Calculated properties

Within r²SCAN, a neutral Ir vacancy in trigonal RuIr2Si6 in P-3m1 (36-atom cell, from the pure elements) (remark: doubtful) is found to have an E_form of 2.59 eV.
Within rSCAN, the neutral As self-interstitial in monoclinic Sb2AsS2 in C2/m (30-atom cell) is found to have a mean density of states in a window of roughly ±0.4 eV centred on EF of 0.123 states/eV per atom.
The (100) surface of PdNiSi2 in Pmn21 (10.2 Å film) was studied in GGA-PBE, where its mean density of states in a window of roughly ±0.2 eV centred on EF equals 0.368 states/eV per atom.
Within GGA-PBE, L10 CoPd is found to have a mean density of states in a window of roughly ±0.4 eV centred on EF of 1.197 states/eV per atom, a spin polarization P close to the Fermi level of -76.45 % and a largest single-site spin moment (m_max) of 1.879 μ_B. In the lab, CoPd (phase not stated) shows an ordered moment of 1.97 μB (for Co, neutron diffraction).
CdIn6As4Sb3 in P1 (far pair) was studied in r2SCAN+SOC (remark: doubtful: it includes the strain energy of another functional's geometry), where its pair binding energy (negative = bound) equals 0.157 eV.
Pb at the In position (site 1 of 2) in rhombohedral ordered In0.5Ga0.5P in R3m (1 in 8) was studied in MACE-MPA-0 (machine-learned potential), where its substitutional energy equals 1.36 eV.
Within LDA, the (0 0 1) monoclinic MnFe2Ni3 surface in P2/m (18.2 Å film) is found to have a net magnetization of 1.49 μB per atom.
A (11-20) thin film of Ta2BP (about 8 Å thick (on the ordered crystal's own axes)) was studied in WC, where its mean density of states in a window of roughly ±0.2 eV centred on EF equals 0.558 states/eV per atom.
Within PBEsol+D3, the (1 0 0) orthorhombic magnesium silicon nitride surface (7.9 Å film) is found to have an E_vac − E_CBM of 2.43 eV.
Within RPBE, the (1 0 0) tetragonal LaIrSi3 surface in I4mm (4.3 Å film) is found to have a workfunction of 4.11 eV.
Within PBEsol+D3, the (0 1 0) monoclinic BaNCSCl surface in P2_1/m (4.6 Å film) (remark: doubtful: it includes the strain energy of another functional's geometry) is found to have a γ_surf of 0.29 J m⁻².
Within GGA-PBEsol, PdNi in C2/m is found to have an a of 8.747 Å, a lattice parameter b of 2.661 Å and a c lattice constant of 8.893 Å.
Within r²SCAN, the (010) surface of In2AlAsSb2 in Imm2 (19.8 Å film) is found to have an average nearest-neighbor distance of 2.632 Å, a geometric slab thickness excluding atomic radii of 18.17 Å and a minimum atomic pair distance r_min of 2.546 Å.
Within SevenNet-l3i5 (machine-learned potential), the (11-20) rhombohedral V2CO surface in R-3m (8.7 Å film) is found to have a γ_surf of 2.18 J m⁻².
orthorhombic HfZr2CN2 in Cmcm was studied in PET-MAD-S 1.6 (machine-learned potential), where its mean atomic volume equals 12.3 A^3/atom.
A (11-20) thin film of VTaC2 (about 9 Å thick ({110} on the underlying cubic axes), with Mo for the outermost V) was studied in GGA-PBEsol, where its mean density of states in a window of roughly ±0.2 eV centred on EF equals 0.469 states/eV per atom.